Relaxed structures from a DFT study of Si on C's site near the interface of nitrided SiO2 on the polar faces of 4H-SiC

They can include metastable forms and reference structures, such as a clean host or a free molecule. Learned potentials proposed many of the starting structures, and made any amorphous part.

A periodic cell (C165H6N26O124Si245, charge +2), relaxed in HSE06:
566
Lattice="10.6704 11.089 0 -11.524 11.089 0 -0.4669 -0.38 26.8402" pbc="T T T"
Si 5.011 7.919 0.276
C 3.207 7.299 0.542
C -3.545 11.807 0.57
C 7.568 11.803 0.552
C -4.767 6.519 0.747
C 0.175 7.961 0.69
C -9.484 13.167 0.714
C 1.597 13.154 0.724
Si -5.641 15.974 0.701
C 2.855 18.382 0.7
C -0.244 19.037 0.681
C -0.964 2.956 0.807
N 5.393 9.574 0.762
C -1.408 14.041 0.835
C 1.222 5.072 0.885
N -2.731 8.795 0.908
N 8.372 8.8 0.92
N -5.692 9.571 0.889
N 2.442 10.258 0.94
N -0.563 10.98 0.924
N 10.552 10.98 0.917
N -6.508 12.483 0.945
N 4.577 12.472 0.931
N -7.297 15.408 0.94
C 0.772 16.156 0.879
N -1.852 5.826 1.017
N -8.643 10.256 0.96
N 6.667 14.7 0.987
N 3.761 15.377 0.987
N -2.34 16.939 1.044
N -4.444 14.743 1.067
C 6.127 6.775 1.202
Si -6.074 7.855 1.295
Si 1.965 8.565 1.304
Si -1.069 9.3 1.324
Si -4 10.014 1.279
Si 7.129 10.029 1.26
Si 4.118 10.78 1.337
Si -1.805 12.234 1.337
Si 9.316 12.239 1.32
Si 1.565 19.641 1.338
Si -1.461 20.389 1.32
Si 0.767 3.34 1.437
Si -2.324 4.142 1.446
Si 2.964 5.527 1.416
Si -3.059 7.08 1.409
Si -6.954 10.759 1.38
Si -9.935 11.422 1.373
Si 1.134 11.427 1.371
Si -4.846 13.008 1.392
Si 6.257 13.002 1.363
Si -7.746 13.69 1.365
Si 3.328 13.688 1.371
Si 0.332 14.429 1.442
Si 5.412 15.872 1.446
Si 2.512 16.611 1.44
Si -0.17 6.256 1.478
Si -2.754 15.247 1.485
Si -0.605 17.348 1.482
Si -3.505 18.219 1.492
Si 5.269 7.537 2.8
C -6.099 7.773 3.207
C 1.959 8.481 3.203
C -0.984 9.241 3.226
C -3.965 10.025 3.202
C 7.181 10.084 3.187
C 4.169 10.726 3.221
C -1.836 12.223 3.236
C 9.277 12.244 3.22
C 6.288 12.946 3.249
C 1.575 19.587 3.235
C -1.372 20.338 3.227
C 0.734 3.323 3.3
C -2.267 4.09 3.309
C 2.837 5.514 3.293
C -0.131 6.285 3.326
C -3.121 7.055 3.283
C -6.947 10.736 3.262
C -9.934 11.476 3.259
C 1.158 11.461 3.256
C -4.794 12.926 3.264
C -7.807 13.688 3.257
C 3.296 13.677 3.264
C 0.331 14.419 3.306
C -2.674 15.179 3.339
C 5.434 15.917 3.309
C 2.472 16.648 3.304
C -0.506 17.369 3.33
C -3.417 18.145 3.352
C -5.633 15.875 3.57
Si 3.607 9.065 3.844
Si 0.308 1.606 3.898
Si 2.421 3.79 3.924
Si -0.557 4.557 3.933
Si -3.54 5.33 3.931
Si 1.568 6.769 3.917
Si -1.418 7.538 3.916
Si -4.397 8.295 3.872
Si -7.379 9.005 3.873
Si 0.697 9.743 3.88
Si -2.264 10.49 3.867
Si 8.886 10.525 3.855
Si -5.239 11.214 3.898
Si 5.873 11.237 3.892
Si -8.23 11.955 3.898
Si 2.861 11.966 3.894
Si -0.122 12.694 3.9
Si -3.103 13.441 3.92
Si 7.988 13.447 3.9
Si -6.088 14.11 3.91
Si 5.008 14.182 3.907
Si 2.037 14.918 3.925
Si -0.95 15.649 3.947
Si 4.167 17.152 3.915
Si 1.193 17.872 3.919
Si -1.741 18.629 3.948
Si 0.32 20.835 3.886
Si 6.949 8.376 3.971
Si -3.905 16.43 3.991
Si 4.476 5.823 4.051
C 3.727 8.987 5.73
C 0.309 1.607 5.784
C 2.451 3.831 5.803
C -0.544 4.566 5.806
C -3.534 5.324 5.807
C 1.589 6.783 5.798
C -1.408 7.536 5.797
C -4.396 8.281 5.775
C 6.738 8.294 5.827
C -7.377 9.005 5.777
C 0.736 9.729 5.769
C -2.255 10.479 5.765
C 8.853 10.484 5.759
C -5.239 11.224 5.791
C 5.864 11.223 5.784
C -8.223 11.966 5.788
C 2.877 11.953 5.779
C -0.115 12.692 5.785
C -3.1 13.441 5.803
C 7.993 13.439 5.787
C -6.082 14.172 5.805
C 5.015 14.181 5.79
C 2.033 14.919 5.803
C -0.957 15.659 5.819
C 4.163 17.152 5.798
C 1.179 17.879 5.805
C -1.799 18.631 5.823
C 0.317 20.83 5.779
C 4.571 6.052 5.867
C -3.94 16.423 5.859
Si 0.735 3.332 6.42
Si -2.261 4.084 6.412
Si -0.133 6.3 6.416
Si -3.117 7.048 6.425
Si -6.095 7.783 6.424
Si 5.018 7.788 6.421
Si 2.009 8.502 6.419
Si -0.976 9.254 6.417
Si -3.961 9.994 6.417
Si 7.155 10.019 6.441
Si -6.947 10.728 6.42
Si 4.159 10.73 6.406
Si -9.931 11.461 6.407
Si 1.165 11.454 6.401
Si -1.822 12.195 6.407
Si 9.274 12.204 6.404
Si -4.801 12.938 6.434
Si 6.29 12.953 6.422
Si -7.792 13.684 6.425
Si 3.313 13.687 6.414
Si 0.325 14.42 6.42
Si -2.665 15.168 6.435
Si 5.433 15.913 6.427
Si 2.464 16.65 6.423
Si -0.527 17.391 6.433
Si 1.595 19.602 6.431
Si -1.382 20.355 6.429
Si 2.852 5.553 6.456
Si -5.646 15.896 6.455
Si -3.5 18.143 6.465
C -1.398 1.106 8.277
C 0.743 3.337 8.293
C -2.264 4.089 8.279
C -5.242 4.82 8.31
C 2.879 5.559 8.313
C -0.128 6.308 8.286
C -3.11 7.044 8.312
C -6.098 7.777 8.31
C 5.004 7.78 8.303
C -9.082 8.512 8.324
C 2.019 8.509 8.309
C -0.969 9.259 8.303
C -3.963 9.993 8.304
C 7.142 10.003 8.317
C -6.95 10.727 8.312
C 4.149 10.719 8.297
C 1.168 11.45 8.274
C -9.93 11.455 8.281
C -1.824 12.191 8.278
C -4.808 12.95 8.315
C 6.288 12.951 8.306
C -7.783 13.693 8.295
C 3.316 13.688 8.286
C 0.321 14.423 8.295
C -2.682 15.176 8.296
C -5.665 15.907 8.327
C 2.462 16.649 8.296
C -0.545 17.396 8.3
C -3.523 18.137 8.338
C -1.392 20.355 8.315
Si -0.999 2.839 8.87
Si -3.96 3.594 8.939
Si 1.162 5.094 8.901
Si -1.826 5.805 8.935
Si -4.82 6.546 8.946
Si 0.299 8.02 8.95
Si -2.678 8.771 8.941
Si -5.67 9.493 8.95
Si -11.629 10.988 8.944
Si -0.533 10.981 8.937
Si -3.527 11.714 8.941
Si 7.571 11.726 8.946
Si -6.518 12.452 8.946
Si 4.58 12.453 8.936
Si -9.482 13.167 8.893
Si 1.619 13.164 8.888
Si -1.418 13.922 8.876
Si 0.751 16.182 8.898
Si -7.8 7.278 8.961
Si 3.298 7.28 8.96
Si 5.433 9.497 8.951
Si -8.659 10.235 8.96
Si 2.439 10.234 8.95
Si -4.378 14.677 8.951
Si -7.371 15.412 8.961
Si 3.726 15.414 8.95
Si -2.238 16.891 8.952
Si -5.238 17.636 8.953
Si -0.122 19.112 8.962
Si -3.095 19.868 8.957
C -1.007 2.836 10.714
C -9.472 13.156 10.748
C 1.627 13.154 10.743
C -1.431 13.922 10.719
C -3.953 3.598 10.828
C 1.169 5.108 10.753
C -1.82 5.801 10.831
C -4.817 6.545 10.837
C -2.676 8.779 10.829
C -5.677 9.483 10.845
C 5.421 9.484 10.843
C -11.626 10.995 10.843
C -0.527 10.991 10.835
C -3.528 11.721 10.831
C 7.569 11.726 10.835
C -6.525 12.454 10.834
C 4.573 12.453 10.826
C -4.377 14.686 10.836
C 0.747 16.196 10.753
C -2.242 16.889 10.844
C -5.242 17.635 10.84
C -3.101 19.872 10.841
C -7.812 7.269 10.862
C 3.287 7.271 10.857
C 0.287 8.017 10.852
C -8.668 10.229 10.866
C 2.431 10.228 10.855
C -7.371 15.417 10.858
C 3.727 15.416 10.853
C -0.141 19.107 10.864
Si 0.737 3.334 11.146
Si 0.314 14.422 11.145
Si -1.381 1.147 11.442
Si -2.227 4.065 11.44
Si -3.102 7.049 11.433
Si -1.807 12.231 11.439
Si -4.817 12.96 11.443
Si 6.278 12.964 11.441
Si -2.649 15.151 11.447
Si -3.525 18.138 11.441
Si -5.227 4.822 11.478
Si 2.849 5.541 11.49
Si -0.118 6.278 11.489
Si -6.106 7.751 11.495
Si 4.992 7.752 11.494
Si -9.106 8.494 11.491
Si 1.99 8.496 11.481
Si -0.973 9.281 11.472
Si -3.972 9.999 11.454
Si 7.126 10.003 11.458
Si -6.951 10.724 11.463
Si 4.146 10.726 11.458
Si -9.928 11.484 11.508
Si 1.17 11.484 11.5
Si -7.814 13.689 11.464
Si 3.284 13.689 11.459
Si -5.652 15.911 11.482
Si 2.424 16.629 11.493
Si -0.538 17.365 11.497
Si -1.398 20.373 11.484
C 0.737 3.329 12.867
C 0.312 14.418 12.867
C -1.366 1.174 13.336
C -3.095 7.061 13.293
C -3.983 10.009 13.335
C 7.111 10.012 13.339
C -6.957 10.71 13.349
C 4.14 10.713 13.343
C -1.792 12.26 13.334
C -4.836 12.973 13.307
C 6.259 12.976 13.306
C -3.522 18.149 13.3
C -2.191 4.053 13.354
C -5.19 4.832 13.388
C 2.826 5.504 13.419
C -0.127 6.255 13.436
C -6.126 7.721 13.412
C 4.971 7.722 13.41
C -9.127 8.483 13.373
C 1.97 8.487 13.36
C -0.982 9.315 13.377
C -7.833 13.703 13.366
C 3.265 13.702 13.363
C -2.616 15.139 13.359
C -5.615 15.921 13.39
C 2.4 16.59 13.425
C -0.552 17.34 13.444
C -1.409 20.404 13.388
C -9.93 11.506 13.489
C 1.169 11.507 13.481
Si 0.362 1.842 13.892
Si -2.689 2.361 13.924
Si 2.214 3.738 13.88
Si -0.371 4.385 13.894
Si -3.432 5.335 13.917
Si -7.412 8.98 13.93
Si 3.685 8.985 13.919
Si -2.292 10.556 13.943
Si 8.804 10.558 13.947
Si -5.264 11.249 13.94
Si 5.829 11.254 13.942
Si -0.064 12.929 13.889
Si -3.113 13.446 13.925
Si 1.788 14.824 13.881
Si -0.795 15.47 13.898
Si -3.857 16.422 13.923
Si 4.552 5.961 14.048
Si -1.419 7.588 13.951
Si -4.395 8.265 13.964
Si 6.702 8.266 13.967
Si -8.187 11.978 13.997
Si 2.91 11.979 13.995
Si -6.099 14.217 13.985
Si 4.996 14.219 13.988
Si -1.844 18.673 13.958
Si -6.544 5.961 14.051
Si 1.568 6.737 14.07
Si -10.375 9.742 14.069
Si 0.72 9.746 14.057
Si 1.141 17.819 14.086
C 0.739 3.304 15.179
C 0.314 14.387 15.179
H -4.381 8.261 15.444
H 6.711 8.262 15.447
O -3.151 5.469 15.528
O 3.484 8.945 15.538
O -3.573 16.55 15.534
O -2.711 2.195 15.561
O -7.612 8.932 15.552
O -2.546 10.742 15.577
O 8.544 10.746 15.577
O -7.882 12.058 15.616
O 3.21 12.06 15.617
O -3.132 13.28 15.562
O 4.54 5.669 15.684
N -1.598 7.795 15.661
N -5.219 11.5 15.679
N 5.869 11.507 15.682
N -6.147 14.192 15.743
N 4.941 14.196 15.748
O 4.115 16.762 15.688
N -2.022 18.871 15.668
N 1.63 6.806 15.845
N 0.735 9.435 15.801
N 0.313 20.512 15.812
N 1.198 17.878 15.864
Si -3.602 11.847 16.189
Si 7.489 11.851 16.187
H 0.724 3.277 16.266
Si -8.967 8.429 16.288
Si 2.128 8.448 16.274
Si -6.465 12.551 16.273
Si 4.622 12.558 16.284
H 0.3 14.357 16.267
Si -2.121 6.339 16.42
Si -2.543 17.416 16.43
O -0.75 5.46 16.671
Si -0.621 8.793 16.687
Si -6.519 15.581 16.722
Si 4.579 15.587 16.729
O -1.175 16.537 16.694
Si -1.043 19.866 16.693
Si 0.599 6.268 17.144
Si 0.171 17.345 17.179
O -4.985 5.191 17.701
O -2.889 6.785 17.74
O 0.025 7.691 17.703
O -5.42 16.273 17.702
O -3.315 17.862 17.749
O -0.406 18.772 17.721
O -8.52 8.415 17.817
O 2.589 8.449 17.799
O -1.302 9.715 17.828
O -3.62 11.967 17.769
O 7.475 11.962 17.767
O -7.61 15.008 17.819
O 3.496 15.021 17.839
O -1.737 20.793 17.819
O -6.629 12.589 17.885
O 4.457 12.603 17.898
Si -4.243 6.372 18.506
Si -4.662 17.438 18.516
O 1.137 5.673 18.576
O 0.693 16.74 18.616
O -5.159 7.696 18.678
O 5.952 7.674 18.717
Si -7.538 13.656 18.72
Si 3.559 13.673 18.748
O 0.252 0.675 18.846
O -0.171 11.774 18.866
O -9.019 13.068 18.948
O 2.07 13.093 18.968
Si -1.097 10.488 19.225
Si 10.001 10.476 19.215
Si -8.654 8.848 19.35
Si 2.457 8.879 19.331
O 6.006 10.341 19.313
O -5.096 10.352 19.311
Si -3.92 11.471 19.265
Si 7.182 11.462 19.262
O -9.064 10.411 19.357
O 2.058 10.442 19.359
Si -9.819 11.829 19.56
Si 1.283 11.846 19.578
Si 5.517 8.846 19.744
Si -5.589 8.852 19.729
O -2.548 10.824 19.775
O 8.55 10.805 19.767
O -3.694 5.845 19.925
O -4.11 16.883 19.923
Si 0.634 6.428 19.957
O 1.397 7.875 20.047
O -7.177 8.785 19.986
O 3.926 8.782 19.988
Si 0.223 17.464 20.03
O -0.997 6.24 20.072
O 6.978 12.796 20.144
O -1.417 17.298 20.148
O 0.981 18.918 20.088
O -4.129 12.806 20.152
O -6.886 13.843 20.178
O 4.186 13.854 20.219
O -0.396 9.834 20.576
O -0.818 20.916 20.565
Si -2.32 5.524 20.709
O -2.209 3.896 20.793
Si -2.757 16.592 20.753
O -2.644 14.969 20.89
O -4.902 8.474 21.134
O 6.202 8.492 21.166
O -10.098 11.958 21.166
O 1.007 11.951 21.188
Si -3.194 2.716 21.314
O 1.137 5.732 21.336
Si -3.644 13.779 21.359
O 0.718 16.75 21.406
Si -6.428 13.632 21.699
Si 4.678 13.686 21.741
Si -10.893 10.691 21.823
Si 0.199 10.69 21.837
O -5.032 14.435 21.928
O 6.098 14.45 21.893
O -2.526 6.082 22.205
O -3.48 10.399 22.18
O 7.572 10.511 22.152
O -6.097 12.113 22.16
O 4.975 12.147 22.193
O -3.045 17.187 22.227
O -2.431 1.894 22.491
Si -4.49 9.191 22.499
Si 6.636 9.261 22.496
O -2.912 12.915 22.52
O -7.646 14.092 22.65
O 3.528 14.204 22.739
O -0.576 0.076 22.764
O -9.851 9.927 22.805
O 1.242 9.905 22.817
O -0.998 11.164 22.79
Si 1.246 5.765 22.922
Si -2.56 11.413 23.016
Si 8.548 11.477 22.992
Si 0.802 16.861 23.007
O 1.628 4.26 23.337
O -5.761 9.792 23.29
O 5.351 9.796 23.322
O 2.451 6.801 23.388
O -3.761 8.118 23.414
O 7.448 8.246 23.423
Si -3.387 6.566 23.46
O 1.369 15.459 23.549
Si -3.837 17.758 23.476
O 1.832 18.009 23.475
Si -6.242 11.3 23.552
Si 4.861 11.316 23.57
O -5.312 17.06 23.629
O -4.725 5.68 23.664
O -0.602 17.185 23.745
Si 2.99 3.586 23.834
O -0.037 6.222 23.78
O 3.31 11.245 23.939
O -7.799 11.291 23.901
Si 2.727 14.746 24.02
Si 2.022 10.331 24.17
Si -9.073 10.352 24.163
O 3.884 4.807 24.417
O -2.906 11.104 24.587
O 8.198 11.153 24.559
O -6.554 7.293 24.657
Si 5.192 5.609 24.777
Si -5.833 5.849 24.817
O -2.478 6.482 24.774
Si 2.82 7.411 24.806
Si -8.143 7.513 24.792
O -5.39 11.953 24.791
O 5.71 11.967 24.806
O 3.743 15.753 24.774
O -2.998 17.538 24.823
O -8.557 9.048 24.938
O 2.566 8.972 24.895
O -8.956 13.649 25.002
O 2.193 13.605 25.043
Si -0.981 6.073 25.097
O -10.022 11.218 25.139
Si -1.47 17.121 25.107
O -0.086 2.141 25.224
O 1.087 11.19 25.161
O -0.501 13.232 25.244
O 4.502 7.154 25.332
O -2.839 2.406 25.371
O -3.271 13.453 25.387
O -1.063 4.485 25.462
Si -3.931 11.948 25.526
Si 7.18 11.987 25.514
O -1.572 15.551 25.512
Si 1.395 1.648 25.676
Si 0.986 12.73 25.685
Si -1.366 2.935 25.829
Si -1.807 13.99 25.855
O -5.669 15.934 25.992
O 2.18 6.621 26.059
O -0.407 7.201 26.142
O 2.092 17.8 26.143
O -0.802 18.232 26.128
O -5.016 5.875 26.207
H 0.776 4.686 26.636
H 0.349 15.779 26.63
